Rh(100) surface carrying 13.9 adsorbed iodine atoms per nm², with no termination before adsorption, 1.15 nm² cell
functional: r2SCAN+rVV10
remark: a rebuilt layer, which a real surface needn't reach; from a provisional projection; its electronic state is in doubt; r2SCAN+rVV10's magnetism here may be an artefact
mean ICOHP in the starting surface of the rhodium–rhodium back bonds that remain intact, surface Rh subsequently bonded to 2 added I: -1.32 eV
post-modification mean ICOHP of surviving Rh-Rh back bonds at surface Rh bonded to 2 added I: -1.23 eV